Relaxed structures from a DFT study of the gas-phase protolysis RhCl3 + CH3SH → Rh(CH3S)Cl2 + HCl

They can include metastable forms and fragments. Learned potentials proposed many of the starting structures.

A free molecule (1 C, 2 Cl, 3 H, 1 Rh and 1 S atoms, triplet), relaxed in ωB97X-D3(BJ):
8
pbc="F F F"
Rh -0.636 1.341 1.17
C 0.409 -0.908 -0.872
H 1.219 -0.248 -1.209
H -0.489 -0.703 -1.469
H 0.702 -1.963 -0.974
S 0.079 -0.631 0.867
Cl -1.261 0.831 3.246
Cl -0.023 2.28 -0.759

A free molecule (1 C, 2 Cl, 3 H, 1 Rh and 1 S atoms, singlet), relaxed in ωB97X-D3(BJ):
8
pbc="F F F"
Rh -0.613 1.339 1.173
C 0.378 -0.913 -0.878
H 1.145 -0.235 -1.278
H -0.565 -0.724 -1.408
H 0.683 -1.962 -0.995
S 0.171 -0.611 0.872
Cl -1.277 0.795 3.23
Cl 0.078 2.31 -0.715

The reactants' complex (1 C, 3 Cl, 4 H, 1 Rh and 1 S atoms, singlet), relaxed in ωB97X-D3(BJ):
10
pbc="F F F"
Rh 0.374 -1.66 0.567
Cl 0.747 -1.936 -1.658
Cl 0.403 -1.652 2.842
Cl -1.809 -1.383 0.456
C 0.029 1.217 -0.866
H 0.691 0.937 -1.694
H -0.977 0.818 -1.038
H 0.022 2.306 -0.723
S 0.732 0.488 0.616
H -0.212 0.865 1.5
